[PBEsol] 3-atom Rh cluster on TiN(111), with a full layer of O in the places of the next N, and H on one O in three, lowest form found, unreacted with the surface (remark: the same calculation in r2SCAN+rVV10 missed its lab check; rests on an intact structure that is metastable against reacting with the surface; an idealized termination): per-atom dissociation energy of the supported cluster into isolated adatoms = 0.82 eV, energy to remove one atom from the cluster as an isolated adatom = 1.68 eV, formation energy per atom relative to the bulk metal = 3.35 eV, binding energy per atom relative to free atoms (positive = bound) = 3.33 eV
[r²SCAN+rVV10] 2-atom Mo cluster on Cl-covered Si(100)-(2×1), each dimer atom bearing one Cl, lowest form found, including any reaction with the surface (remark: this method missed its lab check; an atom lies within the surface; may include a change of the surface itself; includes the cost of raising sunken adatoms to the surface; it reacts with the surface, and a lower structure may well be missing): per-atom dissociation energy of the supported cluster into isolated adatoms = 0.90 eV
[rev-vdW-DF2] Rh_5 cluster on α-cristobalite SiO₂(101) (2.4 OSiMe3/nm², 2.4 OH/nm²), lowest form found, unreacted with the surface (remark: the same calculation in r2SCAN+rVV10 missed its lab check; an atom lies within the surface; may include a change of the surface itself; rests on an intact structure that is metastable against reacting with the surface): per-atom dissociation energy of the supported cluster into isolated adatoms = 1.53 eV, energy to remove one atom from the cluster as an isolated adatom = 2.13 eV